Computed values

Formula  Space group  Theory  max ν_NQR(²⁰⁹Bi) [MHz]
Na12Bi4O11  Cm  r2SCAN+rVV10  218.0